{"compound": "amorphous InGaZnO4 of low density (5.53 g/cm³)", "system": "O atom (bonded to 1 In and 3 Zn; 3.02 Å from the defect) at interstitial H (charge -1; as H on metal; nearest metals Ga at 1.6 Å, In at 2.5 Å, In at 2.5 Å, Zn at 2.6 Å and Ga at 2.6 Å)", "method": "LAK on r2SCAN geometries", "remark": "such values missed their lab check; a learned potential made the glass; usually not the lowest form at this charge", "oxygen-17 quadrupolar coupling C_Q [MHz]": 2.44}